Calculated properties

Within derived from Berry phases for the Born charges (r2SCAN+U), tetragonal NpWO₆ (P4, #75) is found to have a largest principal Born effective charge of W of 10.65 e.